First-principles data

When Mn3NiCu2Al6 (P2/m) (at a pressure of 4.5 GPa) is calculated with PBEsol, the electronic DOS in a window of about ±0.4 eV centered on the Fermi energy is 0.468 states/eV per atom, the spin polarization around the Fermi energy is -20.03 % and the largest on-site spin moment is 2.030 μ_B.

We ran SevenNet-0 (machine-learned potential) on Cs2LiSbBr6 (P4/mmm) and found that its elastic stiffness coefficient c44 is 5.95 GPa, its ν (Hill average) is 0.309, its aggregate compressional wave velocity VP is 2.669 km s⁻¹, its transverse wave speed cT in a polycrystalline solid is 1.404 km s⁻¹ and its ΘD (elastic) is 139.7 K.